Computed values

CdBr2, two-dimensional structure, +2% in-plane uniaxial strain perpendicular to the shortest lattice vector, other dimensions fixed by HSE06 → calculated bandgap 4.23 eV
Ta5Al6 in #65 by r²SCAN-L (remark: doubtful: it includes the strain energy of another functional's geometry) → heat of formation -0.22 eV/atom
PbGeAs2 in #115 by vdW-DF (remark: doubtful: it relaxed to a cell whose proportions differ from the given one's by over 8%) → volume per atom 33.7 A^3/atom
Sc4Ru3Pd in I4/mmm by LDA → electronic density of states near the Fermi level (within about 0.4 eV) 0.612 states/eV per atom